{"formula": "Cs₅P₂Br₂", "sg": "Cmce", "xc": "r2SCAN+rVV10", "average atomic basin volume of cesium from Bader analysis [Å^3]": 39.0, "average atomic basin volume of phosphorus from Bader analysis [Å^3]": 38.6, "average atomic basin volume of bromine from Bader analysis [Å^3]": 45.6}
{"formula": "BaF₄", "sg": "R-3m", "xc": "r2SCAN meta-GGA", "average atomic basin volume of barium from Bader analysis [Å^3]": 22.3, "average atomic basin volume of fluorine from Bader analysis [Å^3]": 12.0}
{"formula": "LiNd₆O₁₃B₃F₂", "sg": "C2/c", "xc": "r2SCAN meta-GGA", "average atomic basin volume of lithium from Bader analysis [Å^3]": 3.1, "average atomic basin volume of neodymium from Bader analysis [Å^3]": 16.5, "average atomic basin volume of boron from Bader analysis [Å^3]": 1.5, "average atomic basin volume of oxygen from Bader analysis [Å^3]": 15.1, "average atomic basin volume of fluorine from Bader analysis [Å^3]": 13.4}
{"formula": "Ti4Al2CO", "sg": "P-3m1", "xc": "r2SCAN meta-GGA", "average atomic basin volume of titanium from Bader analysis [Å^3]": 10.6, "average atomic basin volume of aluminum from Bader analysis [Å^3]": 20.9, "average atomic basin volume of carbon from Bader analysis [Å^3]": 12.4, "average atomic basin volume of oxygen from Bader analysis [Å^3]": 10.4}
{"formula": "PtYP", "sg": "P-6m2", "xc": "r2SCAN meta-GGA", "average atomic basin volume of yttrium from Bader analysis [Å^3]": 14.4, "average atomic basin volume of platinum from Bader analysis [Å^3]": 23.5, "average atomic basin volume of phosphorus from Bader analysis [Å^3]": 19.2}
{"formula": "KH₃As₄O₁₂", "sg": "P1", "xc": "r2SCAN meta-GGA", "average atomic basin volume of potassium from Bader analysis [Å^3]": 20.6, "average atomic basin volume of hydrogen from Bader analysis [Å^3]": 1.6, "average atomic basin volume of arsenic from Bader analysis [Å^3]": 6.7, "average atomic basin volume of oxygen from Bader analysis [Å^3]": 15.6}
{"formula": "Mn₂WV₃", "sg": "P4/mmm", "xc": "r2SCAN meta-GGA", "average atomic basin volume of vanadium from Bader analysis [Å^3]": 11.2, "average atomic basin volume of tungsten from Bader analysis [Å^3]": 19.0, "average atomic basin volume of manganese from Bader analysis [Å^3]": 14.9}
{"formula": "Rb₂HfP₂O₈", "sg": "P-3", "xc": "r2SCAN meta-GGA", "average atomic basin volume of rubidium from Bader analysis [Å^3]": 26.6, "average atomic basin volume of hafnium from Bader analysis [Å^3]": 9.9, "average atomic basin volume of phosphorus from Bader analysis [Å^3]": 2.7, "average atomic basin volume of oxygen from Bader analysis [Å^3]": 17.0}
{"formula": "C4H8ClCuOS", "sg": "P21/c", "xc": "r2SCAN+rVV10", "average atomic basin volume of copper from Bader analysis [Å^3]": 14.2, "average atomic basin volume of hydrogen from Bader analysis [Å^3]": 5.9, "average atomic basin volume of carbon from Bader analysis [Å^3]": 8.1, "average atomic basin volume of oxygen from Bader analysis [Å^3]": 13.7, "average atomic basin volume of sulfur from Bader analysis [Å^3]": 18.4, "average atomic basin volume of chlorine from Bader analysis [Å^3]": 28.8}
{"formula": "AgV2O6", "sg": "C2/c", "xc": "r2SCAN meta-GGA", "average atomic basin volume of silver from Bader analysis [Å^3]": 15.4, "average atomic basin volume of vanadium from Bader analysis [Å^3]": 7.6, "average atomic basin volume of oxygen from Bader analysis [Å^3]": 16.6}
{"formula": "Au₆AgCuBa₂", "sg": "C2/m", "xc": "r2SCAN meta-GGA", "average atomic basin volume of barium from Bader analysis [Å^3]": 27.2, "average atomic basin volume of copper from Bader analysis [Å^3]": 14.5, "average atomic basin volume of silver from Bader analysis [Å^3]": 21.3, "average atomic basin volume of gold from Bader analysis [Å^3]": 25.8}
{"formula": "BiCoP₂O₈", "sg": "P-3m1", "xc": "r2SCAN+U", "average atomic basin volume of bismuth from Bader analysis [Å^3]": 16.9, "average atomic basin volume of cobalt from Bader analysis [Å^3]": 7.5, "average atomic basin volume of phosphorus from Bader analysis [Å^3]": 2.7, "average atomic basin volume of oxygen from Bader analysis [Å^3]": 14.6}
{"formula": "AlAuPd", "sg": "Cmcm", "xc": "r2SCAN meta-GGA", "average atomic basin volume of palladium from Bader analysis [Å^3]": 19.0, "average atomic basin volume of gold from Bader analysis [Å^3]": 21.3, "average atomic basin volume of aluminum from Bader analysis [Å^3]": 5.6}
{"formula": "BaPd2Si", "sg": "R-3m", "xc": "r2SCAN meta-GGA", "average atomic basin volume of barium from Bader analysis [Å^3]": 27.8, "average atomic basin volume of palladium from Bader analysis [Å^3]": 22.1, "average atomic basin volume of silicon from Bader analysis [Å^3]": 18.7}
{"formula": "YIn(PO4)2", "sg": "I-4m2", "xc": "r2SCAN meta-GGA", "average atomic basin volume of yttrium from Bader analysis [Å^3]": 11.4, "average atomic basin volume of indium from Bader analysis [Å^3]": 11.0, "average atomic basin volume of phosphorus from Bader analysis [Å^3]": 2.8, "average atomic basin volume of oxygen from Bader analysis [Å^3]": 13.8}
{"formula": "Ag₃YCa₂", "sg": "Cmmm", "xc": "r2SCAN meta-GGA", "average atomic basin volume of calcium from Bader analysis [Å^3]": 15.0, "average atomic basin volume of yttrium from Bader analysis [Å^3]": 17.4, "average atomic basin volume of silver from Bader analysis [Å^3]": 33.2}
{"formula": "YLa₃N₄", "sg": "P2/c", "xc": "r2SCAN meta-GGA", "average atomic basin volume of lanthanum from Bader analysis [Å^3]": 19.6, "average atomic basin volume of yttrium from Bader analysis [Å^3]": 14.0, "average atomic basin volume of nitrogen from Bader analysis [Å^3]": 17.1}
{"formula": "PdBiAgS₃", "sg": "P2₁2₁2₁", "xc": "r2SCAN meta-GGA", "average atomic basin volume of silver from Bader analysis [Å^3]": 20.0, "average atomic basin volume of bismuth from Bader analysis [Å^3]": 24.1, "average atomic basin volume of palladium from Bader analysis [Å^3]": 18.9, "average atomic basin volume of sulfur from Bader analysis [Å^3]": 23.1}
{"formula": "Zn₃Ir₂La₂", "sg": "C2/m", "xc": "r2SCAN meta-GGA", "average atomic basin volume of lanthanum from Bader analysis [Å^3]": 22.0, "average atomic basin volume of iridium from Bader analysis [Å^3]": 24.4, "average atomic basin volume of zinc from Bader analysis [Å^3]": 16.4}
{"formula": "InK₂Rb₃Cl₆", "sg": "C2/m", "xc": "r2SCAN+rVV10", "average atomic basin volume of rubidium from Bader analysis [Å^3]": 28.4, "average atomic basin volume of potassium from Bader analysis [Å^3]": 21.7, "average atomic basin volume of indium from Bader analysis [Å^3]": 31.9, "average atomic basin volume of chlorine from Bader analysis [Å^3]": 38.5}
{"formula": "C₁₁H₁₃N₃O₉Zn", "sg": "P-1", "xc": "r2SCAN+rVV10", "average atomic basin volume of nitrogen from Bader analysis [Å^3]": 13.9, "average atomic basin volume of hydrogen from Bader analysis [Å^3]": 3.3, "average atomic basin volume of zinc from Bader analysis [Å^3]": 10.5, "average atomic basin volume of carbon from Bader analysis [Å^3]": 8.4, "average atomic basin volume of oxygen from Bader analysis [Å^3]": 17.1}
{"formula": "HfScLiS₄", "sg": "Imma", "xc": "r2SCAN meta-GGA", "average atomic basin volume of lithium from Bader analysis [Å^3]": 3.7, "average atomic basin volume of scandium from Bader analysis [Å^3]": 10.1, "average atomic basin volume of hafnium from Bader analysis [Å^3]": 12.2, "average atomic basin volume of sulfur from Bader analysis [Å^3]": 30.6}
{"formula": "PdSrO₂", "sg": "Cmcm", "xc": "r2SCAN meta-GGA", "average atomic basin volume of strontium from Bader analysis [Å^3]": 17.6, "average atomic basin volume of palladium from Bader analysis [Å^3]": 17.7, "average atomic basin volume of oxygen from Bader analysis [Å^3]": 14.0}
{"formula": "SnTb₂S₅", "sg": "Pbam", "xc": "r2SCAN meta-GGA", "average atomic basin volume of terbium from Bader analysis [Å^3]": 15.8, "average atomic basin volume of tin from Bader analysis [Å^3]": 14.6, "average atomic basin volume of sulfur from Bader analysis [Å^3]": 24.3}